Simulation summary

rhombohedral TiVO3 [No. 161], (11-20) surface plane | r2SCAN | non-dissociative CO2 adsorption energy with the r2SCAN functional: -0.91 eV
orthorhombic PbCu2TeSe2 [No. 44], (1 0 1) surface plane | r2SCAN | non-dissociative CO2 adsorption energy with the r2SCAN functional: -0.14 eV